{"compound": "triclinic C14H32N6", "space_group": "P-1, #2", "method": "r2SCAN+rVV10", "mean Bader charge (C) [e]": 0.36, "mean Bader charge (H) [e]": 0.05, "mean Bader charge (N) [e]": -1.12}
{"compound": "tetragonal LaMnSb2", "space_group": "P4/nmm, #129", "method": "r2SCAN+rVV10", "bulk modulus [GPa]": 66}
{"compound": "tetragonal NbVO4", "space_group": "I4_1md, #109", "method": "r2SCAN+U", "mean Bader basin volume (Nb) [Å³]": 8.9, "mean Bader basin volume (V) [Å³]": 7.9, "mean Bader basin volume (O) [Å³]": 12.4}
{"compound": "monoclinic La4FeCl5", "space_group": "C2/m, #12", "method": "r2SCAN+rVV10", "site moments (Fe) [μB]": 1.18}
{"compound": "La6Ge3SeS2", "space_group": "C2/m", "method": "r2SCAN+rVV10", "shear modulus [GPa]": 36.9, "Young's modulus [GPa]": 93.0, "Poisson ratio": 0.26, "density [g/cm³]": 5.75, "hydrostatic bulk modulus [GPa]": 65.1, "universal anisotropy index": 1.2}
{"compound": "La2Co3RhAs4", "space_group": "P-4m2", "method": "r2SCAN", "volume [Å³/atom]": 17.1}
{"compound": "orthorhombic Sr3Zn3Al2", "space_group": "Cmcm, #63", "method": "r2SCAN", "elastic constant (C11) [GPa]": 76.8, "elastic constant (C12) [GPa]": 29.3, "elastic constant (C13) [GPa]": 19.2, "elastic constant (C22) [GPa]": 56.7, "elastic constant (C23) [GPa]": 15.5, "elastic constant (C33) [GPa]": 69.0}
{"compound": "Ca3AgGe3", "space_group": "Cmcm", "method": "r2SCAN", "resistivity times mean free path along worst axis [×10⁻¹⁶ Ω m²]": 626}
{"compound": "Li2Ti2CoIrGe2", "space_group": "P-4m2", "method": "r2SCAN", "nearest neighbours (Co–Ge) [Å]": 2.52, "nearest neighbours (Li–Ge) [Å]": 2.52, "nearest neighbours (Li–Ti) [Å]": 2.53, "nearest neighbours (Ti–Ir) [Å]": 2.60}
{"compound": "cubic Y12Ni6Sb", "space_group": "Im-3, #204", "method": "r2SCAN", "net spin moment (with spin-orbit coupling) [μB per formula unit]": 1.22}
{"compound": "P4O8", "space_group": "C2/c", "method": "r2SCAN+rVV10 shifted to the HSE06 gap", "onset of direct absorption at 1 per μm [eV]": 5.65, "calculated onset above band gap [eV]": 0.02, "onset of direct absorption at 10 per μm [eV]": 6.39, "direct absorption at 589 nm [per μm]": 0.00, "efficiency of an ideal solar cell 0.5 μm thick by direct absorption [%]": 0.0}
{"compound": "tetragonal Sr2Pd4GeBi3", "space_group": "P-4m2, #115", "method": "r2SCAN", "resistivity times mean free path along worst axis [×10⁻¹⁶ Ω m²]": 34.8}
{"compound": "tetragonal La2IrZn7", "space_group": "P-4m2, #115", "method": "r2SCAN", "nearest neighbours (Zn–Zn) [Å]": 2.51, "nearest neighbours (Ir–Zn) [Å]": 2.52, "nearest neighbours (La–Zn) [Å]": 3.26}
{"compound": "orthorhombic La2Pd3Si3", "space_group": "Pmmn, #59", "method": "r2SCAN", "elastic constant (C44) [GPa]": 47.6, "elastic constant (C55) [GPa]": 47.7, "elastic constant (C66) [GPa]": 41.2}
{"compound": "monoclinic Cs2MoF7", "space_group": "C2/c, #15", "method": "r2SCAN+U shifted to the HSE06 gap", "calculated onset above band gap [eV]": 2.70, "onset of direct absorption at 10 per μm [eV]": 5.67, "direct absorption at 589 nm [per μm]": 0.00, "efficiency of an ideal solar cell 0.5 μm thick by direct absorption [%]": 0.7}
{"compound": "monoclinic Na3Y(BO3)2", "space_group": "P2_1/c, #14", "method": "r2SCAN", "energy above hull [meV/atom]": 0.0, "cohesive energy [eV/atom]": 5.76, "density [g/cm³]": 3.15}